Computed values

compound; space group; method; incompressibility [GPa]
orthorhombic BaNaH3; Pnma; DFT-r2SCAN; 16